Calculated properties

Calculations on a single sulfur atom on the (10-10) face of ruthenium with DFT (PBEsol) yield a nearest-neighbour distance to Ru at the saddle point for the most facile hop of 2.24 Å, a height h at the TS of the most favorable hop, above the top atom of the clean surface of 1.38 Å, an atoms-in-molecules (AIM) charge at the saddle point of the minimum-barrier hop of -0.44 e and a magnitude of the adatom's Hirshfeld spin moment at the transition state of the lowest-barrier hop of 0.00 Bohr magnetons.

With PBEsol on r2SCAN geometries, we obtain for iridium diffusing by the vacancy mechanism in hexagonal TaN (tantalum nitride) (P-6m2, No. 187) (on Ta's site, paired with a vacancy of Ta) (remark: the same calculation in r2SCAN missed its lab check; may not be converged with the cell's size) an activation energy for diffusion with a frozen-in vacancy concentration of 2.43 eV.